Li2Pb3Se4 (space group C2/m) was studied in r²SCAN+rVV10, where its distance to the next valence band equals 0.45 eV.
Within r²SCAN+rVV10, CdNaSb (space group Pnma, #62) is found to have a distance to the next valence band of 0.00 eV.